First-principles data

Calculations on trigonal Ta3TiC2Ge2 in No. 156 with rMS-RPBEl yield a volume of 13.9 Å³ per atom.
Calculations on hexagonal barium sulfide in No. 194 with GGA-PBEsol yield an elastic constant C33 of 101.7 GPa, an elastic constant C44 of 26.72 GPa, a Poisson's ratio (Hill average) of 0.281, a longitudinal speed of sound in a polycrystal of 4.105 km/s, a transverse speed of sound in a polycrystal of 2.266 km/s and an elastic Debye temperature of 238.5 K.
With HSE, we obtain for trigonal lanthanum lutetium scandium oxide (La3LuSc2O9) in No. 156 (-2% equibiaxial strain in (0001)) a lattice constant a of 3.640 Å, a lattice constant c of 18.00 Å, a density of 6.639 g/cm³, a mean distance to the nearest neighbour of 2.245 Å, a shortest distance from Sc to its first shell of neighbours of 2.038 Å and a longest distance from Sc to its first shell of neighbours of 2.474 Å.
With GGA-PBEsol, we obtain for tetragonal zinc silicate in No. 139 a formation energy of -1.69 eV per atom. As measured, Zn2SiO4 (R-3) has a formation enthalpy of -1636.7 kJ/mol (298 K).